Q: What does r2SCAN+rVV10 give for a surface O atom (bonded to Ge, and to Si of the adsorbate; level with the adsorbate-free surface's top heavy atom) beside the adsorbed product of the step O-H* + SiH3(NiPr2) → O-SiH3* + HNiPr2 on Ge(100)(2×1) with 0.5 ML OH and 0.5 ML H paired on each dimer, with OH confined to one side of the row (surface coverage 0.78 nm⁻²) (remark: the product may have lower forms)?
A: The O-Ge bond distance is 1.80 Å and the r(O_surf–Si_ads) is 1.64 Å.